formula & case & theory & remark & result \\
\hline
NH3* → NH2* + H* on Ir(111) with 1.9 hfac ligands per nm² preadsorbed & 1.61 nm² cell, hfac: hexafluoroacetylacetonate & harmonic transition-state theory on r2SCAN+rVV10//rev-vdW-DF2 & the same calculation in rev-vdW-DF2 missed its lab check on clean surfaces' barriers; any barrier to entering the layer is left out & log10 γ (reaction probability per gas-phase collision with the surface, no blocking by the layer, 300 °C) -2.2 \\
the reaction CH3CH2OH* → CH3CHOH* + H* on Ru(0001) precovered with 1.9 (Cp) per nm² & 1.59 nm² cell & harmonic transition-state theory on optB88-vdW//rev-vdW-DF2 & the same calculation in rev-vdW-DF2 missed its lab check on clean surfaces' barriers; any barrier to entering the layer is left out & log10 γ (reaction probability per gas-phase collision with the surface, no blocking by the layer, 300 °C) -4.1 \\
decomposition of *HCOOH to *HCO and *OH on CH2CHCH2-modified Mo(321) (CH2CHCH2 coverage 2.7 nm⁻²) & simulation cell of 1.11 nm² in the surface plane & harmonic transition-state theory on RPBE//rev-vdW-DF2 & any barrier to entering the layer is left out & log10 γ (reaction probability per gas-phase collision with the surface, no blocking by the layer, 300 °C) -3.9 \\
the reaction RhCp(CO)2* → Rh(cyclo[CCHCHCHCH])(CO)2* + H* on Rh(100) & - & harmonic transition-state theory on r2SCAN+rVV10//rev-vdW-DF2 & the same calculation in rev-vdW-DF2 missed its lab check on barriers & log10 of the reactive sticking coefficient at 300 °C 0.0 \\